DFT results

compound; space group; functional; result
Ag4 Sc3 Sn4; Immm, #71; r²SCAN; "ħω_p 2.85 eV; RMS Fermi velocity 5.11 ×10⁵ m/s; product of electrical resistivity ρ and carrier mean free path λ 34.2 ×10⁻¹⁶ Ω m²; ħω_p,min 1.99 eV; plasma frequency along the direction where it is highest 3.41 eV; best-axis ρλ 26.1 ×10⁻¹⁶ Ω m²"
Al3 Au4 La2; Cmce, #64; r²SCAN; "ε″ (interband, 3 eV) 8.8; ε″ (interband, 5 eV) 7.3"